Computed values

* SiH₂/Mo(321): rev-vdW-DF2 (remark: some starts fell apart, so it may be short-lived) shortest interfacial Si–Mo bond, adsorbate Si to surface Mo 2.53 Å, shortest interfacial H–Mo bond, adsorbate H to surface Mo 1.83 Å, r_max(Si–H), adsorbate-internal bonds 1.75 Å
* SiH3 adsorbed on Si-terminated tetragonal MoSi2(112) precovered with 19.4 Mo per nm², 1.24 nm² cell: rev-vdW-DF2 (remark: the surface itself rearranges; an adsorbed state may be short-lived) shortest interfacial Si–Mo bond, adsorbate Si to surface Mo 2.50 Å, shortest interfacial H–Mo bond, adsorbate H to surface Mo 1.86 Å, r_max(Si–H), adsorbate-internal bonds 1.78 Å
* SiH₃Br/Mo₅Si₃(110) (Si-terminated): rev-vdW-DF2 shortest interfacial Si–Mo bond, adsorbate Si to surface Mo 2.53 Å, shortest interfacial H–Mo bond, adsorbate H to surface Mo 1.79 Å, r_max(Si–H), adsorbate-internal bonds 1.73 Å, Si–Br bond length in the adsorbate 2.27 Å
* SiH2OH adsorbed on Si-terminated Mo3Si(110): rev-vdW-DF2 shortest interfacial Si–Mo bond, adsorbate Si to surface Mo 2.46 Å, shortest adsorbate-surface Si-Si bond length 2.54 Å, shortest interfacial H–Mo bond, adsorbate H to surface Mo 1.80 Å, O–H bond length in the adsorbate 0.97 Å, O–Si bond length in the adsorbate 1.64 Å, r_max(Si–H), adsorbate-internal bonds 1.76 Å